Computed values

According to RPBE on r2SCAN+rVV10 geometries, a shorted capacitor of polar (Pca21) Hf0.5Zr0.5O2 (001) between Ti-ended TiN(111) electrodes (8 cation planes thick, ordered alloy, rock-salt TiN strained to fit the film, abrupt single-domain model, polarization counted from cubic fluorite, with Nb in place of the metal of the electrode's first plane at its top interface, polarized toward the top interface) (remark: not checked against measurements) has an internal electric field along the film normal (positive along the polarization) of 4.5 MV/cm. According to HSE06//r2SCAN+rVV10, the reaction HF(g) → HF(surface, split or whole) on GaN(10-10) with all top-layer Ga capped by one F and all top-layer N by one H, plus 6.1 adsorbed HF per nm² (0.99 nm² supercell) (remark: not checked against measurements; a rebuilt layer, which a real surface needn't reach) has an integral reaction energy at this coverage, averaged from zero coverage of -0.62 eV and a coverage-averaged reaction energy, 4.1 nm⁻² → this coverage of -0.83 eV. According to r2SCAN+rVV10, the reaction SiH3Cl(g) → SiH3* + Cl* (dissociative adsorption) at two neighbouring atoms of a step's edge (bare C and bare C) on otherwise H-terminated 4H-SiC(0001) with bilayer steps (2.62 nm² supercell) (remark: not checked against measurements) has a ΔE_ads before reaction (negative if bound) of -0.24 eV and a product energy referenced to the separated reactants of -1.79 eV. According to r2SCAN+rVV10, a shorted capacitor of wurtzite Al0.67Sc0.33N (0001) between Pt(111) electrodes (8 cation planes thick, ordered alloy with zigzag chains of the rarer cation, fcc Pt strained to fit the film, single domain, with In in place of all the outermost cations at its top interface, polarized toward the top interface, planes counted from the interface that the polarization points away from) (remark: not checked against measurements) has an out-of-plane polar displacement of cations relative to anions in cation layer 1 of 0.47 Å, an out-of-plane polar displacement of cations relative to anions in cation layer 2 of 0.55 Å, an out-of-plane polar displacement of cations relative to anions in cation layer 3 of 0.55 Å, an out-of-plane polar displacement of cations relative to anions in cation layer 4 of 0.54 Å, an out-of-plane polar displacement of cations relative to anions in cation layer 5 of 0.54 Å and an out-of-plane polar displacement of cations relative to anions in cation layer 6 of 0.53 Å. According to rev-vdW-DF2, OH adsorbed on Si-terminated tetragonal WSi2(112) precovered with 12.9 O per nm² (1.24 nm² cell) (remark: the surface itself rearranges; the layer rearranges into a higher form than its reference, and a lower one may exist; may include a further rebuilding of the surface) has a nearest surface Si distance from adsorbate O of 1.62 Å and an intra-adsorbate O–H bond length of 0.97 Å. According to DFT (r2SCAN), a Cr_Si center in pentatitanium trisilicide (Ti5Si3) (P63/mcm) has a μ(Cr) of 2.39 μB, an Ω_rel of 2.8 Å^3, a minimum Cr-Ti distance of 2.60 Å and a minimum Cr-Si distance of 2.84 Å. According to r2SCAN+rVV10, the reaction Hf* + 4 F* + 2 Hacnac(g) → Hf vacancy + HfF2(acnac)2(g) + 2 HF(g) (acnac = 4-iminopent-2-en-2-olate) at a top Hf atom (originally bonded to 6 F; already out on the surface, 6.3 Å from its lattice site) on fluorinated (-111) surface of monoclinic HfO2 with 18.3 F atoms per nm² (1.31 nm² cell of a rebuilt version of the surface) (remark: this method missed its lab check on which materials etch; the surface has many rebuilt forms, and lower ones may exist; the surface is metastable, as it has a lower form) has an overall reaction energy per atom removed of 2.34 eV. At the r2SCAN+rVV10 level, a polar tetragonal (P4mm) PbTiO3(001) slab between the (001) faces of two short-circuited platinum electrodes (17-cation-layer film ending in PbO, fcc Pt coherently strained to the film, sharp interfaces, monodomain, Ba substituted for every outermost cation at the top interface, polarization directed away from the top interface, plane 1 at the interface the polarization points away from) (remark: not checked against measurements) shows an out-of-plane polar displacement of cations relative to anions in cation layer 1 of 0.75 Å, an out-of-plane polar displacement of cations relative to anions in cation layer 2 of 0.39 Å, an out-of-plane polar displacement of cations relative to anions in cation layer 3 of 0.39 Å, an out-of-plane polar displacement of cations relative to anions in cation layer 4 of 0.32 Å, an out-of-plane polar displacement of cations relative to anions in cation layer 5 of 0.42 Å and an out-of-plane polar displacement of cations relative to anions in cation layer 6 of 0.32 Å.